Calculations on In₃AlO₆ (Cm) with PBEsol yield an atomic volume of 12 A^3/atom.